Calculated properties

At the r²SCAN level, silver indium selenide (R-3m) shows a density of 7.00 g/cm³, an energy above competing phases of 66 meV/atom, a cohesive energy of 3.05 eV/atom and a states at Fermi level of 0.15 per eV per atom. When AgInSe2 (I-42d) is measured, the cohesive energy is 3.122 eV per atom (mass spectrometry). When AgInSe2 (chalcopyrite, I-42d) is measured, the density is 5.81 g/cm³ (X-ray). At the HSE level, Ga2SeS (P3m1) shows a calculated band gap of 2.06 eV. According to r2SCAN+rVV10, GaTeCl (Pnnm) (gap: HSE06, wavelength: 589, thickness: 500) has a calculated Kane energy of the transition across the least direct gap of 6.39 eV. According to r²SCAN, ScHo3 (Pm-3m) (no spin) has a density of 7.60 g/cm³ and a states at Fermi level of 1.658 per eV per atom. At the r²SCAN level, Bi2CdSr (I4/mmm) shows a calculated band gap of 0.00 eV. At the r2SCAN+rVV10 level, Ir6Y7Cl2 (I4/mmm) shows a density of 10.04 g/cm³, an energy above competing phases of 34 meV/atom, a cohesive energy of 6.38 eV/atom and a states at Fermi level of 0.25 per eV per atom. According to r2SCAN+rVV10, SnCaSr (P4/nmm) has a formation energy of -0.76 eV per atom. According to HSE, Th2SrN2F4 (I4/mmm) has a calculated least direct gap of 4.17 eV.